{"formula": "tetragonal Ta₁₁Ru₄", "sg": "No. 136", "case": "(001)-oriented surface", "xc": "r²SCAN", "H adsorption energy (r2SCAN) [eV]": -1.256}
{"formula": "tetragonal TiFePt₂", "sg": "No. 139", "case": "(112)-oriented surface", "xc": "r²SCAN", "H adsorption energy (r2SCAN) [eV]": -0.548}
{"formula": "D022 TaAl₃", "case": "(112)-oriented surface", "xc": "r²SCAN", "H adsorption energy (r2SCAN) [eV]": -0.67}
{"formula": "monoclinic Ni₁₃Ga₉", "sg": "No. 12", "xc": "r²SCAN", "H adsorption energy (r2SCAN) [eV]": -0.90}
{"formula": "hexagonal Zr₃Nb₂Ga₃", "sg": "No. 193", "case": "(101̄0)-oriented surface", "xc": "r²SCAN", "H adsorption energy (r2SCAN) [eV]": -1.34, "ΔE_ads(OH) at the r²SCAN level [eV]": -2.689, "E_ads(H) − E_ads(OH) (r²SCAN) [eV]": 1.35}
{"formula": "YPd4Si2", "sg": "P42/mnm", "case": "(211) surface", "xc": "r²SCAN", "H adsorption energy (r2SCAN) [eV]": -0.47, "ΔE_ads(CO) at the r²SCAN level [eV]": -1.606, "E_ads(H) − E_ads(CO) (r²SCAN) [eV]": 1.14}
{"formula": "TaRuPd2", "sg": "P4/mmm", "case": "(111) surface", "xc": "r²SCAN", "H adsorption energy (r2SCAN) [eV]": -0.90, "S adsorption energy (r2SCAN) [eV]": -2.54, "r²SCAN adsorption energy difference ΔE_H* − ΔE_S* [eV]": 1.64}
{"formula": "hexagonal Mn₃N", "sg": "No. 182", "case": "(112̄1)-oriented surface", "xc": "r²SCAN", "H adsorption energy (r2SCAN) [eV]": -0.74, "N adsorption energy (r2SCAN) [eV]": -1.72, "r²SCAN adsorption energy difference ΔE_H* − ΔE_N* [eV]": 0.98}
{"formula": "monoclinic Ti₃Nb₂C₄", "sg": "No. 12", "case": "(312̄)-oriented surface", "xc": "r²SCAN", "H adsorption energy (r2SCAN) [eV]": -1.05, "Cl adsorption energy (r2SCAN) [eV]": -2.57, "r²SCAN adsorption energy difference ΔE_H* − ΔE_Cl* [eV]": 1.51}
{"formula": "tetragonal TiNiRh₂", "sg": "No. 123", "case": "(001)-oriented surface", "xc": "r²SCAN", "H adsorption energy (r2SCAN) [eV]": -0.788}
{"formula": "rhombohedral Rb₃Au₃As₂", "sg": "No. 166", "case": "(0001)-oriented surface", "xc": "r²SCAN", "H adsorption energy (r2SCAN) [eV]": 1.00, "O adsorption energy (r2SCAN) [eV]": 0.69, "r²SCAN adsorption energy difference ΔE_H* − ΔE_O* [eV]": 0.30}
{"formula": "FeAl", "sg": "P4/mmm", "case": "(101) surface", "xc": "r²SCAN", "H adsorption energy (r2SCAN) [eV]": -0.57, "ΔE_ads(CH₃) at the r²SCAN level [eV]": 0.48, "E_ads(H) − E_ads(CH₃) (r²SCAN) [eV]": -1.05}
{"formula": "orthorhombic SrCoAl₄", "sg": "No. 51", "case": "(001)-oriented surface", "xc": "r²SCAN", "H adsorption energy (r2SCAN) [eV]": -0.81}
{"formula": "Pd3S8", "sg": "R-3", "case": "(10-11) surface", "xc": "r²SCAN", "H adsorption energy (r2SCAN) [eV]": -0.39, "ΔE_ads(OOH) at the r²SCAN level [eV]": 4.174, "E_ads(H) − E_ads(OOH) (r²SCAN) [eV]": -4.56}
{"formula": "Mn2Al5", "sg": "P63/mmc", "case": "(0001) surface", "xc": "r²SCAN", "H adsorption energy (r2SCAN) [eV]": -0.35, "Cl adsorption energy (r2SCAN) [eV]": -1.98, "r²SCAN adsorption energy difference ΔE_H* − ΔE_Cl* [eV]": 1.64}
{"formula": "Rh8Zn5B4", "sg": "Cmmm", "case": "(110) surface, slab: large", "xc": "r²SCAN", "H adsorption energy (r2SCAN) [eV]": -0.53, "ΔE_ads(CO) at the r²SCAN level [eV]": -2.15, "E_ads(H) − E_ads(CO) (r²SCAN) [eV]": 1.62}
{"formula": "orthorhombic VW₂MnB₄", "sg": "No. 25", "case": "(001)-oriented surface, slab: large", "xc": "r²SCAN", "H adsorption energy (r2SCAN) [eV]": -0.07, "N adsorption energy (r2SCAN) [eV]": -1.06, "r²SCAN adsorption energy difference ΔE_H* − ΔE_N* [eV]": 0.988}
{"formula": "cubic Ta₃Zn₂N", "sg": "No. 213", "case": "(110)-oriented surface", "xc": "r²SCAN", "H adsorption energy (r2SCAN) [eV]": -1.45}
{"formula": "orthorhombic La₃Cu₄Si₄", "sg": "No. 71", "case": "(121)-oriented surface, slab: large", "xc": "r²SCAN", "H adsorption energy (r2SCAN) [eV]": -0.69, "ΔE_ads(CO) at the r²SCAN level [eV]": -1.15, "E_ads(H) − E_ads(CO) (r²SCAN) [eV]": 0.46}
{"formula": "cubic La₃Tl", "sg": "No. 221", "case": "(111)-oriented surface", "xc": "r²SCAN", "H adsorption energy (r2SCAN) [eV]": -0.93, "ΔE_ads(NH₂) at the r²SCAN level [eV]": -1.37, "E_ads(H) − E_ads(NH₂) (r²SCAN) [eV]": 0.44}
{"formula": "monoclinic La₂Mn₂Si₂C", "sg": "No. 12", "case": "(001)-oriented surface, slab: large", "xc": "r²SCAN", "H adsorption energy (r2SCAN) [eV]": -0.42, "N adsorption energy (r2SCAN) [eV]": -0.59, "r²SCAN adsorption energy difference ΔE_H* − ΔE_N* [eV]": 0.17}
{"formula": "ZrNiAl", "sg": "P-62m", "case": "(11-21) surface", "xc": "r²SCAN", "H adsorption energy (r2SCAN) [eV]": -1.151, "ΔE_ads(CO) at the r²SCAN level [eV]": -2.18, "E_ads(H) − E_ads(CO) (r²SCAN) [eV]": 1.03}
{"formula": "G-phase Zr₆Ni₇Al₁₆", "xc": "r²SCAN", "remark": "−1.22 eV on another face", "H adsorption energy (r2SCAN) [eV]": -1.53}
{"formula": "orthorhombic Cr₃Al₂B₄", "sg": "No. 71", "case": "(001)-oriented surface, slab: large", "xc": "r²SCAN", "H adsorption energy (r2SCAN) [eV]": -0.56, "ΔE_ads(OH) at the r²SCAN level [eV]": -1.745, "E_ads(H) − E_ads(OH) (r²SCAN) [eV]": 1.18}